Calculated properties

## the gas-phase dissociative electron attachment e⁻ + Zn(NHMe)2 → Zn(NHMe)⁻ + NHMe
CCSD(T)//ωB97X-D3(BJ) results
remark: not checked against measurements
0 K thermochemical limit for the reaction: 2.17 eV

## β-Si3N4(0001) surface with 6.0 NH2/nm² and 6.0 NH/nm², reaction N-WF5* + NH3 → N-WF4(NH2)* + HF (co-reactant's ligand exchange; following N-H* + WF6 → N-WF5* + HF; the grafted W is bonded to one N of the surface; one surface proton has also moved), surface cell area 1.50 nm²
rev-vdW-DF2//r2SCAN+rVV10 results
remark: r2SCAN+rVV10 missed its lab check on barriers
activation energy from the adsorbed state: 0.74 eV
apparent barrier referenced to separated reactants: 0.36 eV
reverse activation energy from the adsorbed products: 0.24 eV
maximum uphill energy along the full pathway through desorption, from any state to any later one: 1.03 eV

## Mg-doped rutile TiO2 with 1 Mg replacing Ti and 1 O vacancy per 8 formula units, lowest-energy config. found, (110) film strained to match RuO2, s.g. P1, ideal rutile axes a ≤ b
PBEsol on r2SCAN+rVV10 geometries results
remark: this method missed its lab check; for one orientation of the dopants
electronic dielectric constant along a: 6.23
clamped-ion permittivity along the b axis: 6.27
ε∞ (E ∥ c): 6.79

## amorphous SiO2 with 4.1 OH per nm², reaction [C2H3O2]* + Ru(acac)2(CO)2 → [C2H3O2]Ru(acac)2(CO)* + CO (Ru(acac)2(CO)2 = bis(acetylacetonato)dicarbonylruthenium) at a full inhibitor layer of acetic acid (bound by AcOH + OH* → C2H3O2* + H2O; 3.4 per nm²), less one molecule per cell,, 1.45 nm² cell
ωB97M-V//r2SCAN+rVV10 results
remark: not checked against measurements; one patch of a glass that a learned potential made; the slab has a lower form
reaction energy to the adsorbed products, relative to the separated reactants: -0.14 eV

## clean Si(111)-2×2 with adatoms, gain peak (mostly the scissor of BH2 bonded to Si) in the infrared difference spectrum (after less before, reacting groups only, field normal to the surface, 20 cm-1 line width) of the step BH3(g) → BH2* + H* (at an adatom and the nearest rest atom (bare Si and bare Si)), 1.5 nm² cell
r2SCAN+rVV10 results
remark: not checked against measurements; this method's intensities are noisy on Si and Ge, and weak ones by twofold or more; the product may have lower forms
increase in IIR per cell, reported as one line of the same peak amplitude: 6.0 km/mol

## single gas-phase pair of neutral As and Pb atoms, lowest-lying state found, measured from the free-atom dissociation limit
scalar-relativistic ωB97M-V results
remark: not checked against measurements; lacks spin-orbit coupling, which matters here
interaction energy at a separation of 1.8 Å: 4.536 eV
interaction energy at a separation of 2 Å: 0.107 eV
interaction energy at a separation of 2.2 Å: -1.523 eV

## Sb4 cluster on freestanding monolayer MoS2 with one in 16 top S atoms missing, most stable cluster geometry obtained, surface reaction not included
HSE06+D3(BJ)//r2SCAN+rVV10 results
remark: the same calculation in r2SCAN+rVV10 missed its lab check; each separated part has a vacancy of its own
energy gain per atom on clustering of isolated adatoms (positive if clustering is favorable): -0.97 eV
dissociation energy into adsorbed 2-atom and 2-atom clusters: 0.23 eV

## NH/ScSi(010) adlayer (Sc/Si-terminated substrate, cell axes c < a < b), 1.16 nm² surface supercell
rev-vdW-DF2 results
remark: not checked against measurements; the surface itself rearranges; lies above a mixture of thinner and denser layers in rev-vdW-DF2
E_form per adsorbate (mean, 5.2 nm⁻², reference states NH3(g), H2(g)): -0.61 eV

## the reaction NH3* + F* → NH2* + HF* on Ru/Si-terminated CsCl-type RuSi(110)
harmonic transition-state theory on r2SCAN+rVV10//rev-vdW-DF2 results
remark: the same calculation in rev-vdW-DF2 missed its lab check on barriers
200 °C forward rate constant per site at unit coverages, log10(k/s⁻¹): -3.3
300 °C forward rate constant per site at unit coverages, log10(k/s⁻¹): -0.5
400 °C forward rate constant per site at unit coverages, log10(k/s⁻¹): 1.4
log10 of the reverse reaction rate per site in s⁻¹ at unit coverages and 300 °C: 10.4

## polar dissociation of an isolated MoCl(CO) molecule to Mo(CO)⁺ and Cl⁻ by electron impact
B2GP-PLYP-D3(BJ)//ωB97X-D3(BJ) results
remark: not checked against measurements
0 K thermochemical limit for the reaction: 7.59 eV

## a-InGaZnO4, O atom (bonded to 2 In and 1 Zn; 3.45 Å from the defect) at an O vacancy holding one H (charge +1; as H on metal; the missing O was bonded to 1 In, 2 Ga and 1 Zn; nearest metals Ga at 1.8 Å, Zn at 2.1 Å, In at 2.3 Å, Ga at 2.3 Å and Ga at 3.4 Å)
LAK on r2SCAN geometries results
remark: such values missed their lab check; a learned potential made the glass
electric quadrupole coupling constant C_Q of the O-17 nucleus: 4.34 MHz

## the reaction Ti(C2H5)CpCl2* + H* → TiCpCl2* + C2H6* on Al-terminated Al3Ti(110)
harmonic transition-state theory on RPBE//rev-vdW-DF2 results
remark: the barrier may be far too high, as the path may not begin at the reactant's lowest pose; the path may not begin at the reactant's pose
log10 of the reverse reaction rate per site in s⁻¹ at unit coverages and 300 °C: -10.2

## regular O atom near the interface of HfO2/SiO2 on Si(001), 1.0 Å into the amorphous SiO2 from interface 1, the upper (001) face of Si against SiO2, total charge +1, reaction: H in a bond of the channel → H on the interface's O
HISS + transition-state theory with a kT/h prefactor results
remark: one path at one site in one model; not checked against measurements
common logarithm of the zero-point-corrected back-reaction rate in s⁻¹ at 125 °C: -2.2
common logarithm of the zero-point-corrected back-reaction rate in s⁻¹ at 400 °C: 4.2

## reaction Mo(PhEt)* → Mo* + PhEt* on Mo(110) precovered with 8.0 O per nm², 1.12 nm² cell, PhEt: ethylbenzene
r2SCAN+rVV10//rev-vdW-DF2 results
remark: this method puts whole depositions too far uphill; the layer rearranges into a higher form than its reference, and a lower one may exist
energy change of the surface reaction, each species adsorbed on its own: 0.30 eV

## cubic metallic rhodium (Rh) [Fm-3m, No. 225], freestanding 0.67-nm-thick (110)-oriented thin film, slab of 5 atomic layers, ordered F adlayer (9.8 atoms/nm²) on the top surface
PBEsol on rescaled r2SCAN geometries results
remark: functionals differ widely on its moments
largest atomic moment, m_max: 0.00 μ_B

## the product complex of the gas-phase ligand exchange InF3 + Al(CH3)2Cl → InClF2 + Al(CH3)2F, singlet
PBE0-D3(BJ)//ωB97X-D3(BJ) results
remark: not checked against measurements
enthalpy relative to the separated reactants at 298 K: -268.0 kJ/mol

## first intermediate in the aqueous cleavage of the Si-Ge bond of SiH2(GeH3)-GeH3 (a cluster model of SiGe) by water, 3 further explicit waters, in pure water, associative path; at this point: adduct
B3LYP-D4/C-PCM results
length of the Si–Ge bond to the leaving group: 2.394 Å
Si–O distance to the incoming group: 1.850 Å
angle between the newly formed bond and the leaving-group bond: 93 degrees

## tetragonal (P4mm) KNbO3(001) sandwiched between short-circuited Rh(001) electrodes, 17 cation planes thick, ending in KO, fcc Rh strained to fit the film, abrupt single-domain model
r2SCAN+rVV10 results
remark: not checked against measurements; a band edge is near the Fermi level in r2SCAN+rVV10, so carriers may spill into the film
out-of-plane electric field in the film (negative when opposite to the polarization): -2.0 MV/cm

## Al/Ir-terminated IrAl(110) with H in a subsurface interstitial position, 2.0 H/nm², most stable site at depth ≤ 2.15 Å
rev-vdW-DF2 results
remark: this method missed its lab check on pure metals
ΔE_abs for ½ H2(g) → H(abs) (exothermic negative): 0.78 eV
energy difference ΔE with respect to H at the surface adsorption site: 1.38 eV

## B/P co-doped amorphous silica (3 B and 2 P per 14 Si, Si28B6P4O75 supercell), reaction Si-O + H2O → Si-OH + H-O of one molecule with one Si-O bond, attack on Si bonded to 4 O, cleaving one typical 1.64 Å bond to O that bridges 2 Si at 128°
r2SCAN+rVV10 results
remark: not checked against measurements; the glass is a bond-switching model
energy of the molecular precursor state relative to the gas-phase molecule plus the empty glass: -0.52 eV

## gas-phase dissociative ionization e⁻ + ZnMe(NMe2) → Zn(NMe2) + CH3⁺ + 2 e⁻
ωB97M-V//ωB97X-D3(BJ) results
remark: not checked against measurements
0 K thermochemical limit for the reaction: 13.01 eV

## cubic titanium mononitride (TiN) [Fm-3m, No. 225], compressed along the [110] axis, cell otherwise free to relax
r²SCAN results
lateral strain normal to both the load axis and [001] at 12% axial compression: 5.1 %
lateral strain normal to both the load axis and [001] at 14% axial compression: 6.3 %
lateral strain normal to both the load axis and [001] at 16% axial compression: 7.8 %
lateral strain normal to both the load axis and [001] at 18% axial compression: 9.8 %

## unimolecular gas-phase decomposition of YCl3(AsH3) to YCl3 + AsH3
CCSD(T)//ωB97X-D3(BJ) results
remark: not checked against measurements
energy required to break the bond at T = 0 K: 0.73 eV

## (Zn, Si) co-doped layered hexagonal AlN with 12.5% Zn and 12.5% Si on the cation sites, layers held flat, unstressed, disorder represented by a single Al36Zn6Si6N48 quasirandom cell
LDA results
remark: not checked against measurements
lattice parameter a: 3.271 Å
lattice parameter c: 4.149 Å